{"formula": "clean W(110) vs. a-Si3N4, σ(NH2) = 4.3 nm⁻², σ(NH) = 4.3 nm⁻²", "case": "initial uptake of tetrakis(dimethylamido)hafnium after the inhibitor acetylacetone (enol) (100 Pa; a full layer wherever it stays), 10 Pa precursor partial pressure", "xc": "transition-state theory on optB88-vdW//r2SCAN+rVV10 (no better than guessing on published processes)", "remark": "r2SCAN+rVV10 missed its lab check on sticking probabilities; first steps on ideal surfaces, not a film's selectivity; one patch of a glass that a learned potential made; the limits are for a further step that takes 1 s or no time; the slab has a lower form; this approach missed its lab check on selectivity; uptake on W(110) may be too high", "lower limit of log_10[R_uptake(W(110))/R_uptake(Si3N4)] at 150 °C": 42.6, "lower limit of log_10[R_uptake(W(110))/R_uptake(Si3N4)] at 250 °C": 34.4, "lower limit of log_10[R_uptake(W(110))/R_uptake(Si3N4)] at 350 °C": 28.9, "upper bound of log_10(r_W(110)/r_Si3N4), r = uptake rate, at 150 °C": 47.3, "upper bound of log_10(r_W(110)/r_Si3N4), r = uptake rate, at 250 °C": 38.3, "upper bound of log_10(r_W(110)/r_Si3N4), r = uptake rate, at 350 °C": 32.1}